Relaxed structures from a DFT study of these cases:
- a 2-atom Ni cluster on α-cristobalite SiO2(101) with 2.4 OSiMe3 and 2.4 OH per nm²
- a single Ni adatom on α-cristobalite SiO2(101) with 2.4 OSiMe3 and 2.4 OH per nm²
- a 3-atom Ni cluster on α-cristobalite SiO2(101) with 2.4 OSiMe3 and 2.4 OH per nm²
- a 4-atom Ni cluster on α-cristobalite SiO2(101) with 2.4 OSiMe3 and 2.4 OH per nm²
- a 5-atom Ni cluster on α-cristobalite SiO2(101) with 2.4 OSiMe3 and 2.4 OH per nm²
- a 6-atom Ni cluster on α-cristobalite SiO2(101) with 2.4 OSiMe3 and 2.4 OH per nm²

They can include metastable forms and reference structures, such as a clean host or a free molecule. Learned potentials proposed many of the starting structures, and made any amorphous part.

A slab (C12H48Ni3O64Si36, net moment 2 μB), relaxed in PBEsol with the first 40 atoms held:
163
Lattice="12.8567 0 0 -2.0524 12.6918 0 0 0 30.6" pbc="T T F"
H 7.08 2.814 2
H 3.353 5.987 2
H -0.375 9.16 2
H 8.755 12.333 2
H 1.73 0.184 2.474
H 10.859 3.357 2.474
H 7.132 6.53 2.474
H 3.405 9.703 2.474
O 5.86 1.102 3.332
O 2.133 4.275 3.332
O 11.262 7.448 3.332
O 7.535 10.621 3.332
Si 6.589 2.542 3.355
Si 2.862 5.715 3.355
Si -0.866 8.888 3.355
Si 8.264 12.061 3.355
Si 2.254 0.294 3.843
O 9.266 0.518 3.774
Si 11.383 3.467 3.843
O 5.539 3.691 3.774
Si 7.656 6.64 3.843
O 1.812 6.864 3.774
Si 3.929 9.813 3.843
O 10.942 10.037 3.774
O 0 2.816 3.898
O 9.129 5.989 3.898
O 5.402 9.162 3.898
O 1.675 12.335 3.898
Si 5.232 0.017 4.345
O 2.383 1.84 4.29
Si 1.505 3.19 4.345
O 11.512 5.013 4.29
Si 10.634 6.363 4.345
O 7.785 8.186 4.29
Si 6.907 9.536 4.345
O 4.058 11.358 4.29
O 7.806 2.577 4.414
O 4.078 5.75 4.414
O 0.351 8.923 4.414
O 9.48 12.096 4.414
Si 1.649 8.066 4.846
Si 9.105 1.721 4.85
O 10.419 2.669 4.883
Si 5.379 4.891 4.86
O 6.688 5.845 4.881
O 2.963 9.013 4.882
Si 10.784 11.232 4.864
O -0.775 12.203 4.884
O 5.283 0.646 5.844
O 10.684 6.998 5.841
O 1.502 3.783 5.869
O 6.951 10.15 5.857
O 8.884 1.135 6.342
O 1.396 7.451 6.32
O 5.175 4.307 6.358
O 10.622 10.615 6.357
O 9.677 5.024 7.235
O 5.841 8.23 7.243
O 2.109 11.441 7.229
Si 4.842 0.215 7.35
Si 10.259 6.534 7.333
Si 1.152 3.42 7.41
Si 6.504 9.704 7.354
O 0.506 1.926 7.454
O 3.621 6.858 7.617
O 11.089 0.61 7.713
O 7.391 3.802 7.725
Si 2.153 7.533 7.748
Si 9.572 1.18 7.806
Si 5.877 4.36 7.823
O 3.763 1.286 7.914
O 9.09 7.497 7.913
O -0.065 10.061 7.859
Si -1.588 10.591 7.851
O 0.054 4.437 8.04
O 5.402 10.727 7.959
O 6.124 0.247 8.343
Si 12.55 0.857 8.336
Si 8.879 4.088 8.303
O 11.528 6.642 8.334
Si 5.063 7.232 8.264
O 2.323 9.051 8.275
Si 1.456 10.437 8.339
O 9.663 2.675 8.423
O 2.461 3.507 8.35
O 5.932 5.873 8.42
O 7.765 9.718 8.374
O -1.583 12.125 8.433
O 8.731 0.235 8.799
O 5.046 3.431 8.85
O 1.281 6.69 8.819
O 10.36 9.649 8.798
Si 3.673 2.567 8.903
Si -0.07 5.802 8.918
Si 8.985 8.789 8.9
Si 5.31 12.053 8.899
O 8.892 4.729 9.796
O 4.918 7.866 9.756
H 4.503 8.744 9.819
O 1.612 11.097 9.792
H 8.486 5.605 9.919
O 12.516 1.203 9.952
H -0.291 2.104 10.317
O 3.39 2.121 10.417
O 8.751 8.269 10.403
H 0.805 11.184 10.428
O 5.136 11.634 10.446
O -0.287 5.479 10.491
H 0.041 8.631 10.7
Ni -1.326 12.232 10.698
H 7.563 2.065 10.862
H 11.17 8.172 11.114
H 5.885 1.619 11.254
H 0.92 3.643 11.447
H 2.364 6.805 11.405
H 9.869 0.237 11.496
C -0.638 8.174 11.472
H 6.368 9.802 11.484
Ni -0.777 10.221 11.486
C 6.927 1.56 11.605
H 7.121 5.886 11.759
Si -0.044 6.435 11.847
H 4.098 4.759 11.853
H 5.706 8.222 11.946
Si 5.406 12.486 11.872
Si 3.085 2.49 12.007
Si 8.171 8.133 11.969
H 0.714 1.97 12.133
C 1.28 2.92 12.196
H 8.847 5.703 12.171
C 6.509 8.943 12.156
H 3.755 0.121 12.314
C 7.951 6.317 12.343
C 1.758 6.539 12.285
C 7.222 12.466 12.299
Ni 0.105 12.079 12.364
H 7.013 2.127 12.547
H 5.267 3.566 12.464
C 4.215 3.886 12.515
H -0.545 8.738 12.464
H 7.617 11.455 12.473
H 2.14 5.593 12.695
H 9.865 9.822 12.738
H 3.354 11.47 12.822
C 3.394 0.945 13.022
H 10.73 5.734 13.014
H 1.91 7.324 13.045
C 9.394 8.904 13.147
H 9.447 0.36 13.218
H 1.089 3.344 13.196
C 11.809 5.687 13.223
H 6.402 9.296 13.194
C 4.377 11.656 13.185
H 12.079 4.629 13.368
H 7.678 6.214 13.407
H 10.205 8.21 13.415
H 4.008 4.211 13.548
H 4.805 10.687 13.482
H 2.429 0.648 13.569
H 4.16 1.024 13.81
H 8.874 9.174 14.081
H 4.312 12.292 14.083
H -0.861 6.218 14.17

A slab (C12H48Ni3O64Si36, net moment 2 μB), relaxed in rev-vdW-DF2 with the first 40 atoms held:
163
Lattice="12.8567 0 0 -2.0524 12.6918 0 0 0 30.6" pbc="T T F"
H 7.08 2.814 2
H 3.353 5.987 2
H -0.375 9.16 2
H 8.755 12.333 2
H 1.73 0.184 2.474
H 10.859 3.357 2.474
H 7.132 6.53 2.474
H 3.405 9.703 2.474
O 5.86 1.102 3.332
O 2.133 4.275 3.332
O 11.262 7.448 3.332
O 7.535 10.621 3.332
Si 6.589 2.542 3.355
Si 2.862 5.715 3.355
Si -0.866 8.888 3.355
Si 8.264 12.061 3.355
Si 2.254 0.294 3.843
O 9.266 0.518 3.774
Si 11.383 3.467 3.843
O 5.539 3.691 3.774
Si 7.656 6.64 3.843
O 1.812 6.864 3.774
Si 3.929 9.813 3.843
O 10.942 10.037 3.774
O 0 2.816 3.898
O 9.129 5.989 3.898
O 5.402 9.162 3.898
O 1.675 12.335 3.898
Si 5.232 0.017 4.345
O 2.383 1.84 4.29
Si 1.505 3.19 4.345
O 11.512 5.013 4.29
Si 10.634 6.363 4.345
O 7.785 8.186 4.29
Si 6.907 9.536 4.345
O 4.058 11.358 4.29
O 7.806 2.577 4.414
O 4.078 5.75 4.414
O 0.351 8.923 4.414
O 9.48 12.096 4.414
Si 9.105 1.72 4.851
O 10.42 2.672 4.894
Si 5.379 4.888 4.866
O 6.689 5.848 4.892
Si 1.648 8.064 4.855
O 2.964 9.014 4.891
Si 10.781 11.226 4.869
O -0.775 12.201 4.894
O 5.268 0.662 5.84
O 10.677 7.018 5.836
O 1.502 3.806 5.862
O 6.936 10.165 5.858
O 8.879 1.111 6.335
O 1.41 7.448 6.335
O 10.613 10.559 6.343
O 5.19 4.286 6.363
O 2.04 11.489 7.246
Si 4.778 0.267 7.343
O 9.594 5.117 7.268
Si 10.212 6.622 7.338
O 5.795 8.288 7.283
O 0.392 2.014 7.449
Si 1.087 3.486 7.401
Si 6.458 9.77 7.364
O 11.073 0.534 7.732
O 3.614 6.852 7.69
Si 9.581 1.178 7.792
O 7.387 3.75 7.796
Si 5.88 4.354 7.837
Si 2.151 7.557 7.777
Si -1.587 10.624 7.836
O 3.692 1.359 7.863
O 9.067 7.644 7.871
O -0.086 10.008 7.899
O 5.349 10.817 7.93
O -0.001 4.554 7.967
Si 12.554 0.843 8.308
O 9.749 2.702 8.342
Si 8.894 4.086 8.316
Si 5.075 7.237 8.297
O 2.349 9.091 8.267
Si 1.429 10.448 8.35
O -1.465 12.193 8.266
O 6.047 0.322 8.358
O 2.381 3.568 8.374
O 5.98 5.889 8.387
O 11.471 6.739 8.358
O 7.7 9.817 8.414
O 8.672 0.323 8.81
Si 3.604 2.617 8.89
O 4.984 3.481 8.864
Si -0.123 5.876 8.911
O 1.237 6.766 8.856
Si 8.949 8.9 8.911
O 10.308 9.799 8.85
Si 5.25 12.132 8.892
O 8.951 4.657 9.843
O 4.974 7.82 9.821
O 1.578 11.111 9.812
O 12.507 1.182 9.94
H 4.505 8.665 9.942
H 8.465 5.475 10.042
H 12.06 1.98 10.274
O 3.328 2.125 10.398
O 8.724 8.339 10.408
O -0.35 5.503 10.473
H 0.813 11.192 10.466
O 5.082 11.735 10.451
H 7.524 2.216 10.726
H -0.108 8.668 10.757
H 5.86 1.74 11.126
H 11.015 8.21 11.056
Ni -1.461 12.462 11.132
H 6.31 9.871 11.22
H 9.832 0.546 11.287
H 6.765 6.043 11.314
C 6.899 1.721 11.486
H 0.9 3.703 11.484
C -0.822 8.195 11.468
H 3.955 4.948 11.582
H 2.194 6.915 11.551
Ni -0.868 10.373 11.7
Si 5.429 12.666 11.816
Si -0.223 6.452 11.852
Si 7.99 8.14 11.904
Si 3.11 2.638 11.968
C 9.331 0.032 12.121
H 5.265 3.877 12.11
H 8.313 5.633 12.133
C 7.478 6.348 12.098
C 6.474 9.214 12.082
H 5.573 8.598 12.213
H 7.747 11.736 12.232
H 0.736 2.091 12.263
C 1.309 3.034 12.255
C 4.207 4.125 12.267
H 3.927 0.344 12.405
H 6.963 2.326 12.405
C 1.552 6.636 12.402
H -0.8 8.718 12.475
Ni 0.189 12.157 12.547
H 10.518 5.553 12.788
H 1.961 5.727 12.858
H 3.503 11.55 12.919
H 9.54 0.605 13.04
H 6.587 9.846 12.974
C 3.571 1.18 13.068
C 11.561 5.615 13.132
H 6.938 6.259 13.056
H 1.617 7.448 13.145
H 9.632 9.616 13.079
H 1.175 3.511 13.239
C 4.494 11.9 13.246
H 4.093 4.5 13.296
H 11.913 4.589 13.313
C 9.189 8.621 13.258
H 10.009 7.905 13.395
H 2.683 0.862 13.694
H 5.021 11.04 13.677
H 4.38 1.36 13.791
H 4.346 12.639 14.049
H 11.577 6.155 14.091
H 8.63 8.668 14.207

A slab (C12H48Ni4O64Si36, net moment 4 μB), relaxed in r2SCAN+rVV10 with the first 40 atoms held:
164
Lattice="12.8567 0 0 -2.0524 12.6918 0 0 0 30.6" pbc="T T F"
H 7.08 2.814 2
H 3.353 5.987 2
H -0.375 9.16 2
H 8.755 12.333 2
H 1.73 0.184 2.474
H 10.859 3.357 2.474
H 7.132 6.53 2.474
H 3.405 9.703 2.474
O 5.86 1.102 3.332
O 2.133 4.275 3.332
O 11.262 7.448 3.332
O 7.535 10.621 3.332
Si 6.589 2.542 3.355
Si 2.862 5.715 3.355
Si -0.866 8.888 3.355
Si 8.264 12.061 3.355
Si 2.254 0.294 3.843
O 9.266 0.518 3.774
Si 11.383 3.467 3.843
O 5.539 3.691 3.774
Si 7.656 6.64 3.843
O 1.812 6.864 3.774
Si 3.929 9.813 3.843
O 10.942 10.037 3.774
O 0 2.816 3.898
O 9.129 5.989 3.898
O 5.402 9.162 3.898
O 1.675 12.335 3.898
Si 5.232 0.017 4.345
O 2.383 1.84 4.29
Si 1.505 3.19 4.345
O 11.512 5.013 4.29
Si 10.634 6.363 4.345
O 7.785 8.186 4.29
Si 6.907 9.536 4.345
O 4.058 11.358 4.29
O 7.806 2.577 4.414
O 4.078 5.75 4.414
O 0.351 8.923 4.414
O 9.48 12.096 4.414
Si 9.105 1.726 4.828
Si 5.375 4.889 4.847
Si 1.649 8.064 4.841
O 10.412 2.673 4.865
O 6.68 5.844 4.866
O 2.951 9.021 4.869
Si 10.777 11.236 4.854
O -0.771 12.186 4.866
O 5.305 0.619 5.842
O 1.559 3.814 5.838
O 10.657 7.013 5.827
O 6.896 10.152 5.851
O 8.884 1.131 6.3
O 5.176 4.268 6.323
O 1.444 7.449 6.317
O 10.573 10.658 6.351
O 0.454 1.918 7.246
O 9.473 5.142 7.187
Si 4.81 0.263 7.332
Si 1.09 3.402 7.326
Si 10.168 6.598 7.31
O 5.753 8.31 7.298
O 2.026 11.506 7.288
Si 6.431 9.774 7.359
O 11.076 0.601 7.687
Si 9.591 1.224 7.741
O 3.724 1.36 7.79
O 7.326 3.725 7.794
O -0.038 4.436 7.847
Si 5.837 4.355 7.797
O 3.587 6.9 7.797
Si 2.099 7.511 7.792
O -0.168 10.12 7.839
Si -1.673 10.717 7.849
O 9.094 7.658 7.879
O 5.369 10.844 7.952
Si 12.541 0.939 8.283
O 9.716 2.752 8.265
Si 8.831 4.104 8.252
O 5.967 5.891 8.276
O 11.431 6.6 8.311
Si 5.079 7.25 8.326
O 2.179 9.055 8.286
Si 1.348 10.427 8.268
O 6.027 0.284 8.389
O 2.32 3.474 8.37
O 7.702 9.816 8.354
O -1.563 12.234 8.403
O 8.67 0.371 8.731
Si 3.59 2.583 8.84
O 4.913 3.514 8.818
Si -0.167 5.725 8.816
O 1.167 6.64 8.773
O 10.277 9.825 8.838
Si 8.934 8.92 8.883
Si 5.287 12.162 8.891
O 12.489 1.59 9.765
O 8.915 4.714 9.752
O 5.142 7.79 9.833
O 1.435 10.973 9.833
H 12.162 2.489 9.869
H 8.302 5.414 9.995
H 1.137 11.863 10.06
O 3.372 1.954 10.3
O -0.382 5.231 10.333
H 4.38 8.154 10.366
O 8.664 8.414 10.38
H 7.836 2.391 10.502
O 5.212 11.888 10.477
H -0.1 8.289 10.628
H 11.039 7.988 10.939
H 10.168 0.936 10.983
H 6.222 1.929 11.036
H 6.642 6.184 11.07
H 5.992 9.491 11.216
Ni 2.446 9.847 11.155
C 7.277 1.93 11.318
H 8.094 11.9 11.285
H 2.021 6.425 11.441
C -0.815 7.883 11.352
H 3.877 4.755 11.474
C 9.759 0.167 11.639
H 0.949 3.366 11.585
Si 7.889 0.205 11.671
Si -0.353 6.128 11.741
Si 7.958 8.14 11.85
Si 3.206 2.394 11.9
C 7.285 6.408 11.926
H 5.247 3.787 11.999
H 8.069 5.653 12.016
H 0.857 1.686 12.099
C 1.395 2.624 12.249
H 7.395 2.574 12.194
C 4.182 3.962 12.162
H -0.737 8.508 12.245
C 6.568 9.36 12.154
Ni 4.37 9.495 12.23
Ni 2.766 7.908 12.258
C 1.413 6.191 12.353
H 10.371 5.185 12.514
H 6.96 10.322 12.479
H 10.163 0.338 12.641
H 3.34 0.047 12.699
H 4.926 0.807 12.707
H 1.804 5.28 12.799
H 6.649 6.313 12.811
C 3.869 0.984 12.905
C 11.381 5.246 12.925
H 5.968 8.913 12.991
H 11.734 4.224 13.083
H 1.463 7.008 13.132
H 9.692 9.399 13.084
H 4.059 4.345 13.179
H 9.984 7.664 13.219
C 9.207 8.426 13.195
H 4.33 11.632 13.213
H 1.236 2.945 13.282
C 5.208 12.293 13.32
Ni 2.457 9.825 13.434
H 6.952 0.441 13.948
H 11.332 5.739 13.897
H 5.961 11.734 13.878
H 3.762 1.179 13.976
H 8.7 8.416 14.164

A slab (C12H48Ni4O64Si36, net moment 2 μB), relaxed in r2SCAN+rVV10 with the first 40 atoms held:
164
Lattice="12.8567 0 0 -2.0524 12.6918 0 0 0 30.6" pbc="T T F"
H 7.08 2.814 2
H 3.353 5.987 2
H -0.375 9.16 2
H 8.755 12.333 2
H 1.73 0.184 2.474
H 10.859 3.357 2.474
H 7.132 6.53 2.474
H 3.405 9.703 2.474
O 5.86 1.102 3.332
O 2.133 4.275 3.332
O 11.262 7.448 3.332
O 7.535 10.621 3.332
Si 6.589 2.542 3.355
Si 2.862 5.715 3.355
Si -0.866 8.888 3.355
Si 8.264 12.061 3.355
Si 2.254 0.294 3.843
O 9.266 0.518 3.774
Si 11.383 3.467 3.843
O 5.539 3.691 3.774
Si 7.656 6.64 3.843
O 1.812 6.864 3.774
Si 3.929 9.813 3.843
O 10.942 10.037 3.774
O 0 2.816 3.898
O 9.129 5.989 3.898
O 5.402 9.162 3.898
O 1.675 12.335 3.898
Si 5.232 0.017 4.345
O 2.383 1.84 4.29
Si 1.505 3.19 4.345
O 11.512 5.013 4.29
Si 10.634 6.363 4.345
O 7.785 8.186 4.29
Si 6.907 9.536 4.345
O 4.058 11.358 4.29
O 7.806 2.577 4.414
O 4.078 5.75 4.414
O 0.351 8.923 4.414
O 9.48 12.096 4.414
Si 9.1 1.717 4.83
Si 1.651 8.073 4.832
Si 10.779 11.235 4.848
O 10.403 2.675 4.869
Si 5.369 4.888 4.851
O 6.682 5.837 4.868
O 2.959 9.016 4.865
O -0.774 12.189 4.864
O 5.333 0.634 5.834
O 1.517 3.839 5.846
O 10.713 6.964 5.847
O 6.925 10.145 5.851
O 8.867 1.061 6.278
O 5.118 4.296 6.333
O 1.433 7.496 6.315
O 10.594 10.611 6.325
O 0.396 1.935 7.15
O 2.157 11.397 7.188
Si 4.868 0.178 7.309
Si 1.085 3.38 7.345
O 9.476 5.164 7.274
Si 10.246 6.589 7.344
O 5.929 8.226 7.315
Si 6.53 9.728 7.363
O 11.077 0.55 7.652
Si 9.588 1.145 7.713
O 7.281 3.716 7.687
O 3.652 6.958 7.653
O 3.742 1.206 7.821
Si 5.775 4.298 7.808
Si 2.155 7.545 7.751
O -0.08 10.107 7.762
Si -1.576 10.718 7.788
O 9.201 7.692 7.865
O 0.029 4.396 8.049
O 5.414 10.726 7.981
Si 12.555 0.921 8.208
O 9.651 2.697 8.174
Si 8.776 4.04 8.179
O 2.357 3.351 8.339
Si 5.114 7.224 8.29
O 7.805 9.831 8.344
Si 1.421 10.441 8.272
O -1.469 12.257 8.254
O 6.098 0.208 8.357
O 5.886 5.807 8.397
O 11.487 6.547 8.377
O 2.23 9.042 8.364
O 8.713 0.283 8.743
O 1.28 6.618 8.723
O 4.918 3.371 8.812
O 10.382 9.872 8.828
Si 3.586 2.44 8.856
Si -0.066 5.753 8.916
Si 9.055 8.954 8.871
Si 5.33 12.07 8.888
O 12.581 1.538 9.675
O 8.719 4.527 9.76
O 5.032 7.811 9.799
O 1.474 11.104 9.752
H 4.677 8.696 9.927
H 1.183 12.015 9.871
H 8.444 5.418 10.01
H -0.008 8.663 9.98
H 11.944 2.144 10.137
O 3.344 1.808 10.309
O 8.805 8.394 10.346
O 5.23 11.721 10.458
H 7.592 2.122 10.553
O -0.14 5.626 10.552
H 11.349 8.366 10.839
Ni 9.96 3.529 10.881
H 2.678 6.857 10.907
C -0.428 8.437 10.96
H -0.831 12.574 10.975
H 5.952 1.72 11.073
H 9.987 0.602 11.26
C 7 1.712 11.377
H 2.42 4.247 11.405
Si 0.29 6.875 11.646
H -0.212 9.293 11.605
Ni 11.908 4.066 11.652
H 6.534 9.902 11.679
Si 7.618 0.004 11.781
Si 2.651 1.794 11.83
C 2.136 7.031 11.837
C 1.371 0.398 11.925
H 5.977 8.255 11.959
Si 8.441 8.337 11.961
C 9.462 0.132 12.118
H 7.615 6.013 12.056
H 9.386 6.006 12.101
H 0.272 0.639 12.229
Ni 0.418 2.32 12.15
H 7.125 2.391 12.225
C 2.192 3.578 12.236
H 2.36 8.054 12.156
C 6.727 8.991 12.248
Ni 10.946 2.077 12.263
H 7.893 11.873 12.349
C 8.492 6.54 12.448
H 9.889 10.306 12.387
H 1.093 3.843 12.49
H 2.532 6.352 12.592
H -0.365 12.378 12.692
H 4.395 0.345 12.809
C 9.677 9.366 12.905
H 9.577 0.785 13.015
H 10.627 8.852 13.049
H 3.812 11.404 12.958
C 3.963 1.314 13.057
H 4.769 2.046 13.128
H 2.745 3.89 13.126
C 4.743 11.895 13.245
C -0.467 6.438 13.289
H 11.3 6.403 13.265
H 6.591 9.216 13.309
H 8.458 6.425 13.535
H -0.115 5.479 13.683
H 5.394 11.137 13.684
H 9.281 9.613 13.893
H 3.498 1.225 14.044
H -0.172 7.209 14.012
H 4.513 12.63 14.019

A slab (C12H48Ni4O64Si36, net moment 4 μB), relaxed in r2SCAN+rVV10 with the first 40 atoms held:
164
Lattice="12.8567 0 0 -2.0524 12.6918 0 0 0 30.6" pbc="T T F"
H 7.08 2.814 2
H 3.353 5.987 2
H -0.375 9.16 2
H 8.755 12.333 2
H 1.73 0.184 2.474
H 10.859 3.357 2.474
H 7.132 6.53 2.474
H 3.405 9.703 2.474
O 5.86 1.102 3.332
O 2.133 4.275 3.332
O 11.262 7.448 3.332
O 7.535 10.621 3.332
Si 6.589 2.542 3.355
Si 2.862 5.715 3.355
Si -0.866 8.888 3.355
Si 8.264 12.061 3.355
Si 2.254 0.294 3.843
O 9.266 0.518 3.774
Si 11.383 3.467 3.843
O 5.539 3.691 3.774
Si 7.656 6.64 3.843
O 1.812 6.864 3.774
Si 3.929 9.813 3.843
O 10.942 10.037 3.774
O 0 2.816 3.898
O 9.129 5.989 3.898
O 5.402 9.162 3.898
O 1.675 12.335 3.898
Si 5.232 0.017 4.345
O 2.383 1.84 4.29
Si 1.505 3.19 4.345
O 11.512 5.013 4.29
Si 10.634 6.363 4.345
O 7.785 8.186 4.29
Si 6.907 9.536 4.345
O 4.058 11.358 4.29
O 7.806 2.577 4.414
O 4.078 5.75 4.414
O 0.351 8.923 4.414
O 9.48 12.096 4.414
Si 9.106 1.727 4.828
Si 5.375 4.89 4.847
Si 1.65 8.064 4.841
O 10.412 2.674 4.865
O 6.68 5.844 4.865
O 2.951 9.022 4.867
Si 10.777 11.237 4.853
O -0.771 12.186 4.866
O 5.304 0.618 5.843
O 1.557 3.812 5.839
O 10.659 7.01 5.828
O 6.898 10.153 5.851
O 8.889 1.132 6.301
O 5.172 4.268 6.322
O 1.45 7.445 6.316
O 10.567 10.66 6.349
O 0.445 1.92 7.248
O 9.472 5.138 7.186
Si 4.802 0.26 7.331
Si 1.086 3.402 7.326
Si 10.167 6.594 7.309
O 5.748 8.305 7.278
O 2.01 11.508 7.28
Si 6.427 9.767 7.356
O 11.07 0.601 7.706
Si 9.585 1.223 7.747
O 3.721 1.361 7.788
O 7.321 3.722 7.789
O -0.039 4.438 7.849
Si 5.834 4.355 7.794
O 3.585 6.902 7.815
Si 2.098 7.512 7.793
O -0.178 10.113 7.834
Si -1.68 10.715 7.845
O 9.091 7.653 7.875
O 5.365 10.834 7.953
Si 12.54 0.938 8.288
O 9.706 2.75 8.275
Si 8.824 4.103 8.252
O 5.966 5.89 8.272
O 11.426 6.597 8.315
Si 5.084 7.253 8.324
O 2.175 9.059 8.28
Si 1.337 10.426 8.26
O 6.013 0.268 8.392
O 2.316 3.474 8.368
O 7.692 9.802 8.358
O -1.565 12.232 8.4
O 8.656 0.368 8.726
Si 3.586 2.585 8.838
O 4.909 3.516 8.816
Si -0.169 5.726 8.818
O 1.161 6.647 8.773
O 10.269 9.826 8.834
Si 8.932 8.913 8.882
Si 5.279 12.152 8.89
O 8.899 4.721 9.749
O 12.504 1.586 9.772
O 5.172 7.814 9.821
O 1.422 10.964 9.826
H 12.181 2.486 9.882
H 8.295 5.434 9.976
H 1.094 11.838 10.073
O 3.366 1.961 10.299
O -0.38 5.234 10.337
H 4.407 8.149 10.378
O 8.676 8.402 10.38
H 7.83 2.385 10.483
O 5.21 11.881 10.479
H -0.093 8.285 10.625
H 11.046 7.996 10.946
H 10.165 0.946 10.969
H 6.221 1.926 11.031
H 6.631 6.195 11.082
Ni 2.427 9.811 11.116
H 6.046 9.543 11.197
C 7.278 1.929 11.306
H 8.095 11.907 11.252
H 2.028 6.389 11.439
C -0.807 7.886 11.354
H 3.876 4.751 11.487
C 9.762 0.169 11.621
H 0.954 3.371 11.604
Si 7.892 0.206 11.664
Si -0.347 6.131 11.744
Si 7.966 8.14 11.85
Si 3.208 2.39 11.901
C 7.28 6.414 11.934
H 5.252 3.783 12
H 8.058 5.652 12.018
H 0.856 1.69 12.115
C 6.591 9.377 12.147
H 7.401 2.579 12.177
C 4.187 3.955 12.17
Ni 2.818 7.883 12.22
H -0.72 8.513 12.245
Ni 4.381 9.502 12.157
C 1.4 2.624 12.263
C 1.419 6.192 12.358
H 10.374 5.196 12.529
H 6.99 10.325 12.506
H 10.176 0.33 12.621
H 3.329 0.04 12.691
H 4.923 0.781 12.671
H 1.8 5.294 12.839
H 6.65 6.327 12.824
C 3.873 0.97 12.891
C 11.389 5.25 12.931
H 5.959 8.926 12.957
H 11.738 4.225 13.083
H 1.476 7.04 13.101
H 9.702 9.391 13.093
H 4.069 4.332 13.19
H 9.993 7.655 13.215
C 9.216 8.418 13.196
H 4.355 11.63 13.229
H 1.25 2.945 13.298
C 5.22 12.307 13.322
Ni 2.476 9.803 13.386
H 6.949 0.461 13.936
H 11.351 5.74 13.905
H 5.983 11.772 13.889
H 3.79 1.16 13.964
H 8.709 8.401 14.165
